We ran r²SCAN on LiSi2N3 (Cmc21) and found that its mass density is 3.00 g/cm3, its energy above the lowest-energy combination of other phases is -108 meV per atom and its energy of cohesion is 5.54 eV/atom. When Li8Bi2Te (I4/mmm) is calculated with r²SCAN, the mass density is 4.53 g/cm3, the energy above the lowest-energy combination of other phases is 17 meV per atom and the energy of cohesion is 2.54 eV/atom. We ran rev-vdW-DF2 on Ge2Te3 (#162) and found that its mass density is 5.43 g/cm3, its energy above the lowest-energy combination of other phases is 105 meV per atom and its DOS at the Fermi level is 0.06 per eV per atom. When Ti3ON3 (#63) is calculated with r²SCAN, the mass density is 4.91 g/cm3, the energy above the lowest-energy combination of other phases is 140 meV per atom, the energy of cohesion is 6.46 eV/atom and the DOS at the Fermi level is 0.26 per eV per atom. When SiC (phase not stated) is measured, the cohesive energy is 6.34 eV per atom. When SiC (α (hexagonal), P63mc) is measured, the density is 3.21 g/cm³. We ran r²SCAN on 24R-SiC and found that its mass density is 3.22 g/cm3, its energy above the lowest-energy combination of other phases is -300 meV per atom and its energy of cohesion is 6.44 eV/atom. We ran r2SCAN+rVV10 on CNS2F5 (#2) and found that its mass density is 2.37 g/cm3, its energy above the lowest-energy combination of other phases is 324 meV per atom and its energy of cohesion is 3.63 eV/atom. As measured, Sb2O3 (Fd-3m) has a density of 5.5837 g/cm³ (senarmontite, cubic, 299 K, X-ray density). As measured, Sb2O3 (phase not stated) has a cohesive energy of 4.14 eV per atom (heats of formation). We ran r²SCAN on Sb2O3 (#227) and found that its mass density is 5.36 g/cm3, its energy above the lowest-energy combination of other phases is -57 meV per atom and its energy of cohesion is 4.13 eV/atom. When Mo6Fe7 mu phase is calculated with r²SCAN, the mass density is 9.29 g/cm3, the energy above the lowest-energy combination of other phases is 129 meV per atom, the energy of cohesion is 4.98 eV/atom and the DOS at the Fermi level is 0.95 per eV per atom. When ScCo2 (#227) (ISPIN = 1) is calculated with r²SCAN, the mass density is 6.94 g/cm3, the energy of cohesion is 4.62 eV/atom and the DOS at the Fermi level is 0.97 per eV per atom. When Na2Sn2S3 (#12) is calculated with r2SCAN+rVV10, the mass density is 3.51 g/cm3, the energy above the lowest-energy combination of other phases is 60 meV per atom and the energy of cohesion is 3.48 eV/atom. When Ba2LuBiO6 (#148) is calculated with r²SCAN, the mass density is 8.09 g/cm3, the energy above the lowest-energy combination of other phases is -98 meV per atom and the energy of cohesion is 5.45 eV/atom. Experiment gives ScTe (hexagonal, P63/mmc) a density of 5.65 g/cm³ (298 K). When ScTe (#194) is calculated with r²SCAN, the mass density is 5.63 g/cm3, the energy above the lowest-energy combination of other phases is 17 meV per atom and the DOS at the Fermi level is 0.59 per eV per atom. We ran r2SCAN+U on KFeF4 (#63) and found that its mass density is 3.10 g/cm3 and its energy above the lowest-energy combination of other phases is -13 meV per atom. We ran r²SCAN on Ag2Mo3Te3O16 (#5) and found that its mass density is 5.54 g/cm3, its energy above the lowest-energy combination of other phases is 8 meV per atom and its energy of cohesion is 4.59 eV/atom. We ran revTPSS on MgIr2 (#194) and found that its mass density is 14.11 g/cm3 and its DOS at the Fermi level is 0.75 per eV per atom. When Ti3GeN2 (#194) is calculated with r²SCAN, the mass density is 5.83 g/cm3, the energy above the lowest-energy combination of other phases is 22 meV per atom, the energy of cohesion is 6.09 eV/atom and the DOS at the Fermi level is 0.42 per eV per atom. Experiment gives GeO2 (α, tetragonal, P42/mnm) a density of 6.239 g/cm³ (293 K). We ran r²SCAN on tetragonal GeO2 (ISPIN = 1) and found that its mass density is 6.17 g/cm3. When Ba2CeMnO5 (#62) is calculated with r2SCAN+U, the mass density is 5.87 g/cm3 and the energy above the lowest-energy combination of other phases is 10 meV per atom. When Sr4Hf3O10 (#139) is calculated with r²SCAN, the mass density is 7.06 g/cm3, the energy above the lowest-energy combination of other phases is 29 meV per atom and the energy of cohesion is 6.77 eV/atom. When ZrCuIn (F-43m) is calculated with r²SCAN, the mass density is 7.51 g/cm3, the energy above the lowest-energy combination of other phases is 6 meV per atom, the energy of cohesion is 4.33 eV/atom and the DOS at the Fermi level is 0.04 per eV per atom. When Zr3V4Fe2 (P-1) is calculated with r²SCAN, the mass density is 6.79 g/cm3, the energy above the lowest-energy combination of other phases is 1 meV per atom, the energy of cohesion is 5.08 eV/atom and the DOS at the Fermi level is 0.79 per eV per atom. We ran r²SCAN on CaSi7N10 (#7) and found that its mass density is 2.94 g/cm3, its energy above the lowest-energy combination of other phases is 54 meV per atom and its energy of cohesion is 5.87 eV/atom. We ran r²SCAN on CaNi2SiP (#129) and found that its mass density is 5.02 g/cm3, its energy above the lowest-energy combination of other phases is 12 meV per atom, its energy of cohesion is 4.71 eV/atom and its DOS at the Fermi level is 0.53 per eV per atom. We ran r²SCAN on ZnMoN2 (#186) and found that its mass density is 7.45 g/cm3 and its energy above the lowest-energy combination of other phases is 9 meV per atom. We ran r²SCAN on RbBaI3 (#148) and found that its mass density is 3.57 g/cm3, its energy above the lowest-energy combination of other phases is 43 meV per atom and its energy of cohesion is 3.23 eV/atom. We ran r²SCAN on Sr4H7 (#215) and found that its mass density is 2.93 g/cm3, its energy above the lowest-energy combination of other phases is 55 meV per atom, its energy of cohesion is 2.72 eV/atom and its DOS at the Fermi level is 0.17 per eV per atom. We ran r²SCAN on Sr3Ga2O6 (P-1) and found that its mass density is 4.70 g/cm3, its energy above the lowest-energy combination of other phases is 85 meV per atom and its energy of cohesion is 5.14 eV/atom. When CrIr3 (#221) is calculated with r²SCAN, the mass density is 18.93 g/cm3, the energy above the lowest-energy combination of other phases is -38 meV per atom, the energy of cohesion is 6.46 eV/atom and the DOS at the Fermi level is 0.70 per eV per atom. Experiment gives CoPtF6 (R-3) a density of 6.09 g/cm³ (LiSbF6 type, powder). When CoPtF6 (#148) is calculated with r2SCAN+U, the mass density is 6.19 g/cm3 and the energy above the lowest-energy combination of other phases is -88 meV per atom. When ordered AlSb0.875P0.125 (#216) is calculated with HSE, the mass density is 4.06 g/cm3 and the energy above the lowest-energy combination of other phases is 35 meV per atom. When HfRhZn (Pnma) is calculated with r²SCAN, the mass density is 11.72 g/cm3, the energy above the lowest-energy combination of other phases is 52 meV per atom, the energy of cohesion is 5.11 eV/atom and the DOS at the Fermi level is 0.48 per eV per atom. We ran r²SCAN on Sc4SbTe4 (C2/m) and found that its mass density is 5.34 g/cm3, its energy above the lowest-energy combination of other phases is 8 meV per atom, its energy of cohesion is 4.44 eV/atom and its DOS at the Fermi level is 0.31 per eV per atom.